DFT results

We ran DFT (r2SCAN) on a Va_Se (q = 0) center (site 3 of 7) in Pt3Sn2S3Se7 (space group P3m1) (45-atom host supercell) and found that its density of states N(E) averaged over approximately E_F ± 0.4 eV is 0.121 states/eV per atom.